HISS gives Ge DB with Ge_2O backbonding near the HfO₂/Ge(001) interface (0.4 Å into the Ge from interface 2, the lower (001) face of Ge against HfO2, total charge 0, reaction: Ge-H + H′2 → Ge-H′ + HH′) (remark: one path at one site in one model; an end point may not be fully relaxed; the path dips below its start; not checked against measurements) a reaction energy (final less initial state) of 0.00 eV.